First-principles data

At the B2GP-PLYP-D3(BJ)//ωB97X-D3(BJ) level, the gas-phase dissociative electron attachment e⁻ + nPrCHO → CH2CHO + C2H5⁻ (parent molecule: butanal) (remark: not checked against measurements) shows a 0 K thermochemical threshold energy of 3.75 eV. At the B2GP-PLYP-D3(BJ)//ωB97X-D3(BJ) level, the gas-phase ion-pair formation e⁻ + AlMe2(GeH3) → AlMe2⁺ + GeH3⁻ + e⁻ (remark: not checked against measurements) shows a 0 K thermochemical threshold energy of 7.57 eV. At the CCSD(T)//ωB97X-D3(BJ) level, the gas-phase ion-pair formation e⁻ + CF → C⁺ + F⁻ + e⁻ (remark: not checked against measurements) shows a 0 K thermochemical threshold energy of 13.46 eV. According to r2SCAN-D4//ωB97X-D3(BJ), dissociative electron attachment to gas-phase CBr$_3$I yielding I⁻ and CBr$_3$ (remark: not checked against measurements) has a 0 K thermochemical threshold energy of -1.56 eV. According to r2SCAN-D4//ωB97X-D3(BJ), the gas-phase dissociative ionization e⁻ + GaMe2(OtBu) → GaMe2⁺ + OtBu + 2 e⁻ (remark: not checked against measurements) has a 0 K thermochemical threshold energy of 9.92 eV. At the PBE0-D3(BJ)//ωB97X-D3(BJ) level, the gas-phase ion-pair formation e⁻ + SiMe3(OtBu) → SiMe3⁺ + OtBu⁻ + e⁻ (remark: not checked against measurements) shows a 0 K thermochemical threshold energy of 9.35 eV. According to CCSD(T)//ωB97X-D3(BJ), the gas-phase dissociative ionization e⁻ + MgMe → Mg + CH3⁺ + 2 e⁻ (remark: not checked against measurements) has a 0 K thermochemical threshold energy of 10.82 eV. At the ωB97M-V//ωB97X-D3(BJ) level, the gas-phase dissociative ionization e⁻ + ZrF(NMe2)2 → ZrF(NMe2)⁺ + NMe2 + 2 e⁻ (remark: not checked against measurements) shows a 0 K thermochemical threshold energy of 10.07 eV. According to r2SCAN-D4//ωB97X-D3(BJ), electron-impact cracking of CoO(OH)$_2$ gas to CoO(OH)⁺ + OH + 2e⁻ (remark: not checked against measurements; a ground state's spin is unsure) has a 0 K thermochemical threshold energy of 13.11 eV. At the r2SCAN-D4//ωB97X-D3(BJ) level, the gas-phase dissociative ionization e⁻ + Si(NMe2)(OMe)3 → Si(NMe2)(OMe)2 + OCH3⁺ (rearranged) + 2 e⁻ (remark: not checked against measurements) shows a 0 K thermochemical threshold energy of 12.32 eV. According to r2SCAN-D4//ωB97X-D3(BJ), the dissociative attachment process e + AsH(OH) → H + As(OH)⁻ in the gas phase (remark: not checked against measurements) has a 0 K thermochemical threshold energy of 2.05 eV. At the CCSD(T)//ωB97X-D3(BJ) level, the gas-phase dissociative ionization e⁻ + MoO(OMe) → Mo(OMe)⁺ + O + 2 e⁻ (remark: not checked against measurements; some of this molecule's thresholds have a large triples correction) shows a 0 K thermochemical threshold energy of 13.99 eV. According to CCSD(T)//ωB97X-D3(BJ), F⁺ fragment ion production via e⁻ + BFBr$_2$ → BBr$_2$ + F⁺ + 2e⁻ in the gas phase (remark: not checked against measurements) has a 0 K thermochemical threshold energy of 24.33 eV. According to ωB97M-V//ωB97X-D3(BJ), the gas-phase dissociative ionization e⁻ + AcOMe → CH3OCO⁺ + CH3 + 2 e⁻ (parent molecule: methyl acetate) has a 0 K thermochemical threshold energy of 11.38 eV. At the PBE0-D3(BJ)//ωB97X-D3(BJ) level, the dissociative attachment process e + ReCl$_4$ → Cl + ReCl$_3$⁻ in the gas phase (remark: not checked against measurements; a ground state's spin is unsure) shows a 0 K thermochemical threshold energy of 0.91 eV. According to r2SCAN-D4//ωB97X-D3(BJ), the gas-phase dissociative electron attachment e⁻ + SiH2(SiMe3) → SiH2 + SiMe3⁻ (remark: not checked against measurements) has a 0 K thermochemical threshold energy of 2.07 eV. According to B2GP-PLYP-D3(BJ)//ωB97X-D3(BJ), Cl⁺ fragment ion production via e⁻ + GeClBr$_2$ → GeBr$_2$ + Cl⁺ + 2e⁻ in the gas phase (remark: not checked against measurements) has a 0 K thermochemical threshold energy of 14.90 eV. According to B2GP-PLYP-D3(BJ)//ωB97X-D3(BJ), the gas-phase dissociative ionization e⁻ + GaMe2(NHMe) → GaMe(NHMe)⁺ + CH3 + 2 e⁻ (remark: not checked against measurements) has a 0 K thermochemical threshold energy of 9.34 eV. According to r2SCAN-D4//ωB97X-D3(BJ), the gas-phase dissociative electron attachment e⁻ + InCl2(StBu) → InCl(StBu)⁻ + Cl (remark: not checked against measurements) has a 0 K thermochemical threshold energy of 1.03 eV. According to PBE0-D3(BJ)//ωB97X-D3(BJ), the dipolar dissociation (DD) channel e⁻ + IrCl(PF3) → Cl⁻ + [Ir(PF3)]⁺ + e⁻ (gas phase) (remark: not checked against measurements) has a 0 K thermochemical threshold energy of 8.18 eV. At the ωB97M-V//ωB97X-D3(BJ) level, the gas-phase dissociative ionization e⁻ + AlBrI → AlI + Br⁺ + 2 e⁻ (remark: not checked against measurements) shows a 0 K thermochemical threshold energy of 13.92 eV. At the ωB97M-V//ωB97X-D3(BJ) level, the dissociative attachment process e + PtCl$_2$ → Cl + PtCl⁻ in the gas phase (remark: not checked against measurements) shows a 0 K thermochemical threshold energy of 1.31 eV. At the ωB97M-V//ωB97X-D3(BJ) level, dissociative electron attachment to gas-phase ZnCl$_2$(OH$_2$) yielding Cl⁻ and ZnCl(OH$_2$) (remark: not checked against measurements) shows a 0 K thermochemical threshold energy of 0.99 eV. At the B2GP-PLYP-D3(BJ)//ωB97X-D3(BJ) level, the gas-phase ion-pair formation e⁻ + GeMeF3 → GeMeF2⁺ + F⁻ + e⁻ (remark: not checked against measurements) shows a 0 K thermochemical threshold energy of 10.41 eV.